CoPaI6 (P-31m) | r²SCAN+U+rVV10 shifted to the HSE06 gap | long-wavelength refractive index: 2.40 | ion-clamped dielectric constant: 5.78 | real part of the complex refractive index at 589 nm: 3.25 | Δn (long-wavelength limit): 0.248 | 589 nm birefringence: 1.396 | photon energy at which the direct absorption coefficient reaches 1 μm⁻¹: 1.60 eV
Cu2CaSrO4 (I4/mmm, #139) | r²SCAN shifted to the HSE06 gap | long-wavelength refractive index: 2.47 | ion-clamped dielectric constant: 6.09 | real part of the complex refractive index at 589 nm: 2.79 | Δn (long-wavelength limit): 0.766 | 589 nm birefringence: 1.145 | photon energy at which the direct absorption coefficient reaches 1 μm⁻¹: 3.08 eV
PaOSeCl (R3m, #160) | r²SCAN+rVV10 shifted to the HSE06 gap | long-wavelength refractive index: 2.64 | ion-clamped dielectric constant: 6.97 | real part of the complex refractive index at 589 nm: 3.09 | Δn (long-wavelength limit): 0.259 | 589 nm birefringence: 0.470 | photon energy at which the direct absorption coefficient reaches 1 μm⁻¹: 2.41 eV
MnAgRbCl6 (C2, #5) | r²SCAN+U+rVV10 shifted to the HSE06 gap | long-wavelength refractive index: 1.96 | ion-clamped dielectric constant: 3.85 | real part of the complex refractive index at 589 nm: 1.91 | Δn (long-wavelength limit): 0.509 | 589 nm birefringence: 0.645 | photon energy at which the direct absorption coefficient reaches 1 μm⁻¹: 1.68 eV